The (100) surface plane of AsFeSb (Pmn21) (thickness t = 4.5 Å) was studied in DFT (PBE) (remark: doubtful), where its DOS within ~0.2 eV of E_F equals 1.242 states/eV per atom. Within DFT (PBEsol), the (001) surface plane of Al4Ni3 (C2/m) (thickness t = 9.1 Å) is found to have a DOS within ~0.2 eV of E_F of 0.567 states/eV per atom. Within WC, SrPtIn2 (Cmcm) is found to have a DOS within ~0.2 eV of E_F of 0.416 states/eV per atom. A film, in (110) orientation, of MoNiSi (with a thickness of about 10 Å, orientation given in the ordered crystal's own axes) was studied in DFT (r2SCAN), where its DOS within ~0.2 eV of E_F equals 0.755 states/eV per atom, its DOS spin polarization near E_F equals 67.05 % and its highest spin moment of any atom equals 1.030 μ_B. Within DFT (r2SCAN), a film, in (110) orientation, of NiPd (approx. thickness: 8 Å, orientation: {100} (parent cubic basis), substitution: Au for outermost Ni) is found to have a DOS within ~0.2 eV of E_F of 0.944 states/eV per atom, a DOS spin polarization near E_F of -64.28 % and a highest spin moment of any atom of 1.053 μ_B. Within DFT (r2SCAN), the (100) surface plane of FeNi2 (I4/mmm) (thickness t = 3.8 Å) is found to have a DOS within ~0.2 eV of E_F of 0.898 states/eV per atom, a DOS spin polarization near E_F of -66.09 % and a highest spin moment of any atom of 3.134 μ_B. The (100) surface plane of rutile tungsten dioxide (P42/mnm) (thickness t = 5.0 Å) was studied in DFT (PBE), where its DOS within ~0.2 eV of E_F equals 0.547 states/eV per atom. Li2AuGa (F-43m) was studied in r2SCAN+SOC, where its DOS within ~0.2 eV of E_F equals 0.283 states/eV per atom and its mean Fermi speed equals 10.48 10⁵ m/s. Within MS2, the (0001) surface plane of hcp copper (thickness t = 22.7 Å) is found to have a DOS within ~0.2 eV of E_F of 0.341 states/eV per atom. The (100) surface plane of copper antimony disulfide (CuSbS2) (Pmn21) (thickness t = 7.7 Å) was studied in DFT (PBE) (remark: doubtful), where its DOS within ~0.2 eV of E_F equals 0.184 states/eV per atom. Within DFT (PBEsol), a film, in (010) orientation, of platinum monogermanide (PtGe) (thickness of about 7 Å, with substitution of the outermost Pt by Pd) is found to have a DOS within ~0.2 eV of E_F of 0.402 states/eV per atom. A film, in (101) orientation, of BaMn2P2 (thickness of about 7 Å, with substitution of the outermost P by Sb) was studied in DFT (PBE), where its DOS within ~0.2 eV of E_F equals 0.761 states/eV per atom, its DOS spin polarization near E_F equals -26.38 % and its highest spin moment of any atom equals 2.890 μ_B. Within DFT (r2SCAN), the (110) surface of Co (Fm-3m) (12.2 Å film) (remark: doubtful) is found to have a DOS within ~0.2 eV of E_F of 2.397 states/eV per atom. The (100) surface of Pt2GeSi (Pmn21) (7.3 Å film) was studied in DFT (PBEsol), where its DOS within ~0.2 eV of E_F equals 0.412 states/eV per atom. A film, in (001) orientation, of molybdenum disilicide (MoSi2) (thickness of about 8 Å, with substitution of the outermost Si by Ge) was studied in DFT (PBE) (remark: doubtful), where its DOS within ~0.2 eV of E_F equals 0.561 states/eV per atom. The (11-20) surface plane of BrNTi2 (P-6m2) (thickness t = 9.3 Å) was studied in DFT (PBE), where its DOS within ~0.2 eV of E_F equals 0.812 states/eV per atom.